Simulation summary

- NaAuBr2 (R-3m): r2SCAN formation energy -0.87 eV per atom
- Ga7As6Sb (I-4m2): LDA formation energy -0.29 eV per atom
- molybdenum diboride (P6_3/mmc): SCAN (remark: doubtful: it includes the strain energy of another functional's geometry) formation energy -0.40 eV per atom; vs measured: MoB2 (phase not stated): formation enthalpy = -23 kcal/mol (298 K)
- CaCuO2 (P4/mmm): r2SCAN+rVV10 (remark: doubtful: it includes the strain energy of another functional's geometry) formation energy -2.06 eV per atom
- SrAgSF (P4/nmm): PBEsol formation energy -2.07 eV per atom
- Sc2PN (P4/mmm): PBE formation energy -1.32 eV per atom
- WMoS3Se (P3m1): rVV10 formation energy -0.82 eV per atom
- CuInTe2 (P3m1): PET-MAD-S 1.6 (machine-learned potential) formation energy -0.32 eV per atom; vs measured: CuInTe2 (I-42d): formation enthalpy = -107.1 kJ/mol